First-principles data

When the reaction CH3OH* → CH3O* + H* on Mo(321) precovered with 6.3 Br per nm² (1.11 nm² cell) is calculated with rev-vdW-DF2 (remark: not checked against measurements), the energy change of the surface reaction, each species adsorbed on its own is -1.37 eV.
When AlH(CH$_3$)$_2$* → AlH(CH$_3$)* + CH$_3$* on Ru-precovered, Al-terminated RuAl(100) (22.3 Ru/nm²) (periodic surface cell of 1.07 square nanometres) is calculated with optB88-vdW//rev-vdW-DF2 (remark: this method puts whole depositions too far uphill; a bond is so stretched that an adsorbate may be little more than its pieces; the program warned about an electronic state; an adsorbed state may be short-lived; it may split as it lands; the surface itself rearranges; the layer rearranges into a lower form than its reference; the layer has a lower arrangement that the search missed; the layer is metastable), the energy change of the surface reaction, each species adsorbed on its own is -0.56 eV.
When the reaction GeCl3* + H* → GeCl2* + HCl(g) (elimination from an adsorbed fragment; the group's Cl leaves with the other site's H) at two bonded surface atoms (Ge-GeCl3 and Ge-H) on otherwise H-covered Ge(110) (1.36 nm² cell) is calculated with r2SCAN+rVV10 (remark: not checked against measurements), the energy change of reaction, final state = separated products is 2.16 eV, the energy change of reaction up to the adsorbed products is 1.88 eV and the desorption energy E$_{des}$ (gaseous product) is 0.27 eV.
We ran optB88-vdW//rev-vdW-DF2 on the reaction CoO(tmeda)* → CoO* + tmeda* on Co(0001) (tmeda: tetramethylethylenediamine) (remark: this method puts whole depositions too far uphill) and found that its energy change of the surface reaction, each species adsorbed on its own is 1.02 eV.
When the reaction O-H* + O-SiHMe2* → (O)2SiMe2* + H2 (later ligand exchange; following O-H* + SiH2Me2 → O-SiHMe2* + H2; the grafted Si is bonded to one O of the surface) on amorphous SiO$_2$ surface bearing 4.1 OH groups per nm² (1.45 nm² simulation cell) is calculated with RPBE//r2SCAN+rVV10 (remark: not checked against measurements; one patch of a glass that a learned potential made), the energy change of reaction, final state = separated products is -0.54 eV, the energy change of reaction up to the adsorbed products is -0.53 eV and the desorption energy E$_{des}$ (gaseous product) is -0.01 eV.
We ran RPBE//rev-vdW-DF2 on the surface reaction SiH$_3$SiH$_2$(ad) → SiH$_3$(ad) + SiH$_2$(ad) on Si-terminated Mo$_3$Si(110) after deposition of 14.8 Si atoms/nm² (periodic surface cell of 1.35 square nanometres) (remark: not checked against measurements; the surface itself rearranges; an adsorbed state may be short-lived; the layer has a lower arrangement that the search missed) and found that its energy change of the surface reaction, each species adsorbed on its own is -0.48 eV.
We ran optB88-vdW//rev-vdW-DF2 on AlH$_3$Cl* → AlH$_2$Cl* + H* on Al/Cu-terminated θ-CuAl$_2$(101) (remark: this method puts whole depositions too far uphill) and found that its energy change of the surface reaction, each species adsorbed on its own is -0.34 eV.
When the reaction Al-N + NH3 → Al-NH2 + H-N of one molecule with one Al-N bond in Al$_3$O$_3$N in non-crystalline form (lowest located in a site search for this bond type) is calculated with PBE0-D3(BJ) on r2SCAN+rVV10 geometries (remark: the same calculation in r2SCAN+rVV10 missed its lab check on reaction energies; a learned potential made the glass; the search is unsure in glasses with a metal; the attacked bond doesn't fully break), the Δ$_r$E relative to the infinitely separated molecule and glass, negative if exoergic is -1.08 eV.
When the etch step (*N)2SiF2 + PF3(g) → (*N)SiF3 + *N(PF2) (PF3 breaking the Si-N back bond; once the site has reacted with 1 HF; the site also has a dative bond to *NH2) on β-Si$_3$N$_4$(0001) with a mixed termination of 6.0 NH$_2$ nm⁻² and 6.0 NH nm⁻² (lateral cell size: 1.50 nm²) is calculated with RPBE//r2SCAN+rVV10 (remark: not checked against measurements; other bonds change too), the energy of reaction (infinitely separated reactants to product) is 2.55 eV and the reaction energy ΔE at the best site identified (product minus isolated reactants) is 1.89 eV.
We ran r2SCAN+rVV10 on the reaction SiH2Cl2 → SiH2Cl* + Cl* (dissociative adsorption) on bare wurtzite ZnO(10-10) (computational cell spanning 1.34 nm^2) (remark: not checked against measurements) and found that its reaction energy from separated reactants to product at the most stable site found is -2.72 eV.
When the decomposition of chemisorbed or physisorbed Hf(NH$_3$)Br$_3$ to surface-bound Hf(NH$_2$)Br$_3$ and H on Hf/N-terminated HfN(100) is calculated with optB88-vdW//rev-vdW-DF2 (remark: this method puts whole depositions too far uphill), the energy change of the surface reaction, each species adsorbed on its own is -1.82 eV.
When the reaction Ga-O + H2S → Ga-SH + H-O of one molecule with one Ga-O bond in Ga$_2$O$_3$ in non-crystalline form (local geometry of one site picked for low-energy transition and final states: 1.79 Å bond from the attacked Ga (4 O ligands) to the leaving O (bound to 2 Ga, 103° apart)) is calculated with r2SCAN on r2SCAN+rVV10 geometries (remark: the same calculation in r2SCAN+rVV10 missed its lab check on reaction energies; a learned potential made the glass; other bonds change too; the search is unsure in glasses with a metal; the molecule falls apart with next to no barrier; the attacked bond doesn't fully break), the Δ$_r$E relative to the infinitely separated molecule and glass, negative if exoergic is -0.64 eV.
When transfer of the cyclic CCHCHCHCH ligand from adsorbed Ir(cyclo[CCHCHCHCH])(CH$_2$CHCHCH$_2$) to the Ir(100) surface, giving Ir(CH$_2$CHCHCH$_2$)* and cyclo[CCHCHCHCH]* is calculated with rev-vdW-DF2 (remark: this method puts whole depositions too far uphill; an adsorbate's ring lies on the surface, and has nearly left its metal), the energy change of the surface reaction, each species adsorbed on its own is 0.39 eV.
When the dissociation of adsorbed CH$_2$OH into adsorbed HCHO and H on Rh(100) is calculated with rev-vdW-DF2 (remark: not checked against measurements), the energy change of the surface reaction, each species adsorbed on its own is -0.49 eV.
When the reaction SiN(CH3)2* + H* → HN(CH3)2* + Si* on Sc/Si-terminated ScSi(010) (axes c < a < b) is calculated with rev-vdW-DF2 (remark: not checked against measurements), the energy change of the surface reaction, each species adsorbed on its own is -0.07 eV.
We ran rev-vdW-DF2//r2SCAN+rVV10 on the etch step SF6(g) → 2 F (each on 1 Ta) + SF4 (on 1 Ta), where the SF4 is held only through its F, with no bond from its S to the surface (SF6 breaking its S-F bond) on unpassivated TaC(100) surface (in-plane supercell area: 1.29 nm2) (remark: not checked against measurements) and found that its product energy with respect to the separated reactants is -5.58 eV.
When the etch step (*Si)SiH3 → *SiH + SiH2(g) (SiH2 leaving; once the site has reacted with 2 H2) on Si0.5Ge0.5(100)-(2×1), with one H on each dimer atom (at the Si that starts bonded to H at 1.48, H at 1.48, H at 1.49 and Si at 2.35 Å, whose 1.48 Å bond breaks, whose 2.35 Å bond breaks, 1.22 nm² cell) is calculated with HSE06-D3(BJ)//r2SCAN+rVV10 with a ωB97M-V cluster correction (remark: r2SCAN+rVV10 missed its lab check on desorption; may include the relief of strain in an etched pit; one random arrangement of the alloy), the ΔE for the reaction giving separated products is 2.54 eV.
When the ligand transfer F* + Hhfac → hfac* + HF, which hands hfac to a top Ga atom (originally bonded to 3 N and 3 F) on GaN(0001):F (3 F per 4 top Ga) (in-plane supercell area: 1.40 nm2) is calculated with RPBE//r2SCAN+rVV10 (remark: not checked against measurements; the polar slab has an unscreened field), the ΔE (separated reactants → separated products, most stable surface structure found) is 0.07 eV.
When the splitting of adsorbed SiHBr$_2$ into adsorbed SiHBr and one bromine adatom on the silicon-terminated (210) face of HfSi (axis lengths b < c < a) is calculated with RPBE//rev-vdW-DF2 (remark: not checked against measurements), the energy change of the surface reaction, each species adsorbed on its own is -0.29 eV.
We ran RPBE//rev-vdW-DF2 on the elementary step Si$_3$H$_8$(ads) → SiH$_3$SiH$_2$SiH$_2$(ads) + H(ads) on NiSi(111) terminated by both Ni and Si, at a 1-dimethylamino-2-propoxide precoverage of 1.9 nm⁻² (1.54 nm² cell, dmap: 1-dimethylamino-2-propoxide) (remark: not checked against measurements; an adsorbed state may be short-lived; it may split as it lands; the layer rearranges into a lower form than its reference; the layer has a lower arrangement that the search missed) and found that its energy change of the surface reaction, each species adsorbed on its own is -1.46 eV.
We ran r2SCAN+rVV10//rev-vdW-DF2 on Ni(tmeda)Cl$_2$* + AlI$_3$* → Ni(tmeda)Cl* + AlClI$_3$* on Al-terminated Ni$_2$Al$_3$(10$\bar{1}$1) (tmeda: tetramethylethylenediamine) (remark: this method puts whole depositions too far uphill; an adsorbate has partly split) and found that its energy change of the surface reaction, each species adsorbed on its own is 0.01 eV.
When the reaction Al(CH3)2* → AlCH3* + CH3* (decomposition of an adsorbed fragment; the group's CH3 moves to a surface In atom that is bonded to its site, and its Al atom bonds to a surface As atom that is two bonds from its site) at two bonded surface atoms (In-CH3 and As-Al(CH3)2) on otherwise bare InAs(110) (1.57 nm² simulation cell) is calculated with rev-vdW-DF2//r2SCAN+rVV10 (remark: not checked against measurements; the surface rearranged as it relaxed), the reaction energy is 0.51 eV and the reaction energy for forming the product at the most favorable site found is 0.12 eV.
When the reaction Si-C + HBr → Si-Br + H-C of one molecule with one Si-C bond in Si$_{42}$C$_{10}$O$_{64}$ model of amorphous silicon oxycarbide containing 9 at.% carbon and no hydrogen (at one 1.88 Å Si–C bond selected for a low transition-state energy, attacked Si coordinated by 2 O and 2 C, leaving C by 4 Si at 87°, 109° and 139° to that bond) is calculated with PBE0-D3(BJ) on r2SCAN+rVV10 geometries (remark: the same calculation in r2SCAN+rVV10 missed its lab check on reaction energies; the glass is a bond-switching model), the Δ$_r$E relative to the infinitely separated molecule and glass, negative if exoergic is 0.98 eV.
We ran RPBE//r2SCAN+rVV10 on the etch step (*O)2(*SiCl)SiCl → the surface without it + SiCl2(g) (SiCl2 leaving, with its neighbour's Cl; O inserted in two of its back bonds) on Cl-Si(100) surface (2×1, 1 Cl on each dimer atom) (lateral cell size: 1.18 nm²) (remark: r2SCAN+rVV10 missed its lab check on desorption; for the first to leave a perfect terrace; other bonds change too) and found that its ΔE for the reaction giving separated products is 2.11 eV.